DFT results

crystal	symmetry	case	method	remark	result
WMoSeTe3	Pmn21	-	rVV10	-	harmonic mean of the directional hole effective masses 1.572 m_0; G_VRH 28.29 GPa; E_VRH 69.31 GPa; ν_VRH 0.225
Zn2SeTe(110) slab	I-42d, No. 122	slab thickness = 6.2 Å	Stillinger-Weber (force field)	-	surface formation energy 0.82 J m⁻²
Ba2LaCu3O7	P4mm	Br substituting for O (site 3 of 4), 1 in 28	optB88-vdW	doubtful: it includes the strain energy of another functional's geometry	substitution energy E_sub 2.98 eV
Mg3ScNi4	P4/mmm	neutral Sc vacancy, 32-atom cell, from the pure elements	SevenNet-l3i5 (machine-learned potential)	-	formation energy E_f 2.70 eV
CoPt3Ni2Cu2Al8	I4mm, No. 107	-	MACE-MPA-0 (machine-learned potential)	-	G_VRH 54.93 GPa; E_VRH 147.1 GPa; highest Γ-point phonon frequency of the simulation cell 337.1 1/cm; formation energy referenced to the P4mm phases of Co2NiCuAl4 and Pt2NiCuAl4 0.158 meV atom⁻¹; ν_VRH 0.339; polycrystalline P-wave velocity 5.109 km/s
KGa	Pnma	-	DFT (PBEsol)	-	unit-cell parameter a 9.895 Å; b-axis lattice constant 4.463 Å; length of lattice vector c 6.368 Å; density 2.570 g cm⁻³; mean distance to the closest neighbouring atom 2.955 Å; minimum distance between any two atoms 2.411 Å
In2Ga2AlN5	Cm, No. 8	germanium at the aluminum position (Ge_Al), 14.3% Ge substitution	DFT (r2SCAN)	-	unit-cell parameter a 10.93 Å; b-axis lattice constant 3.292 Å; length of lattice vector c 8.135 Å; average distance from the impurity site to the 4 nearest atoms 1.901 Å; relative change in volume per atom 0.555 %
Heusler NbCo2Al	Fm-3m	neutral Al vacancy, 32-atom cell	DFT (PBEsol)	-	DOS near E_F (about ±0.4 eV) 0.566 states/eV per atom; degree of spin polarisation around E_F 34.26 %; total spin moment m_s of the cell 12.97 μ_B; largest local magnetic moment (spin contribution) 0.939 μ_B